* Br3 Na1 [R-3m]: DFT-r2SCAN ε_inf 3.67, min. optical phonon freq. (Γ point) 57 1/cm, maximum zone-center phonon frequency with LO-TO splitting 231 1/cm
* K1 N6 Na1 [P4/nbm]: DFT-r2SCAN ε_inf 2.58, minimum optical vibrational frequency 94 1/cm, maximum zone-center phonon frequency with LO-TO splitting 2180 1/cm, 1/ε∞ − 1/ε_0 0.233
* F2 K2 Mo1 O3 [Pna2_1]: DFT-r2SCAN ε_inf 2.76, min. optical phonon freq. (Γ point) 34 1/cm, maximum zone-center phonon frequency with LO-TO splitting 939 1/cm, mean infrared-active phonon frequency 93 1/cm
* CsGaF4 [P4/mmm]: DFT-r2SCAN ε_inf 2.27, min. optical phonon freq. (Γ point) 64 1/cm, maximum zone-center phonon frequency with LO-TO splitting 634 1/cm
* Br1 I1 Li2 [P4mm]: DFT-r2SCAN ε_inf 3.07
* Ag2 Br4 Sr1 [I4/mmm]: DFT-r2SCAN ε_inf 4.07, minimum optical vibrational frequency 30 1/cm, maximum zone-center phonon frequency with LO-TO splitting 198 1/cm, frequency of Ag vibrating in phase with its periodic images 50 1/cm
* Y3O4Br [R-3m]: DFT-r2SCAN ε_inf 3.96, min. optical phonon freq. (Γ point) 66 1/cm, maximum zone-center phonon frequency with LO-TO splitting 658 1/cm, mean infrared-active phonon frequency 80 1/cm
* Cl1 Nb1 O2 [Pnma]: DFT-r2SCAN ε_inf 3.96
* K2 S3 Sn1 [Cmc2_1]: DFT-r2SCAN ε_inf 3.94
* olivine-type Mg2SiS4: DFT-r2SCAN ε_inf 4.62, min. optical phonon freq. (Γ point) 70 1/cm, maximum zone-center phonon frequency with LO-TO splitting 594 1/cm, mean infrared-active phonon frequency 236 1/cm
* S4 Sb2 Sr1 [R-3m]: DFT-r2SCAN ε_inf 9.70
* Na2CdSnS4 [Pc]: DFT-r2SCAN ε_inf 4.08, min. optical phonon freq. (Γ point) 46 1/cm, maximum zone-center phonon frequency with LO-TO splitting 377 1/cm, mean infrared-active phonon frequency 176 1/cm